At the AM05 level, rutile osmium(IV) oxide shows a lattice parameter a of 4.460 Å and a c-axis lattice parameter of 3.175 Å. Measurements on OsO2 (P42/mnm) find a = 4.51, c = 3.19 Å (tetragonal).